First-principles data

transfer of 2 BiF5 units from the solid to the gas phase as Bi2F10, chain structure, space group I4/m, 1 formula unit per primitive cell by rev-vdW-DF2 (remark: this method missed its lab check on differences between like compounds; the crystal's bond lengths may be wrong, to judge by measurements) → change in zero-point energy on sublimation -1.5 kJ/mol
sublimation Zn4(C5H9O)4(Et)4(s) → Zn4(C5H9O)4(Et)4(g) (C5H9O has SMILES [O-]CC1CCC1), crystal of discrete molecules packed in I41/a, 2 f.u. in the primitive cell by rev-vdW-DF2 (remark: this method missed its lab check on differences between like compounds) → change in zero-point energy on sublimation -4.7 kJ/mol